First-principles data

With r2SCAN, we obtain for a Zn atom (bonded to 3 O; 3.62 Å from the defect) at an O vacancy holding one H (charge +1; as H on metal; the missing O was bonded to 3 In; nearest metals In at 2.0 Å, In at 2.2 Å, In at 2.3 Å, Ga at 3.2 Å and Zn at 3.6 Å) in InGaZnO4 in a low-density amorphous state at 4.75 g/cm³ (remark: not checked against measurements; a learned potential made the glass; without the cell's charged background, about 0.2 eV higher per unit of positive charge; with the core hole its sign may differ) an initial-state Zn 1s binding energy relative to the average for zinc in the defect-free film of 0.72 eV and an initial-state Zn 1s core-level binding energy shift relative to the same atom in the defect-free structure of 0.13 eV.